Simulation summary

Calculations on a C interstitial in zincblende AsGa [F-43m, No. 216] (charge 0, spin 1, about Cs symmetry, nucleus: As with 4 Ga at 2.42 to 2.46 Å, 4.91 Å from the atom with the most spin, mean of 2 alike) with HSE06 (remark: the isotropic part lacks core polarization; in a test radical the isotropic part was over 25% off the all-electron value) yield a ⁷⁵As isotropic hyperfine coupling constant a_iso of 30.9 MHz and a ⁷⁵As anisotropic HFCC (A∥ − A_iso)/2 of 4.52 MHz.